Calculated properties

We ran RPBE-D3//r²SCAN+rVV10 on acetic acid adsorbed on bare anatase TiO2(001) (coverage 0.78 per nm², reacted: split into C2H3O2 (on Ti) and H (on O), 1 O-H bond opened) (remark: the real surface's reconstruction is left out; the surface is metastable, as it has a lower form; other products may be lower) and found that its reactive adsorption energy from the gas (negative if exothermic) is -2.27 eV.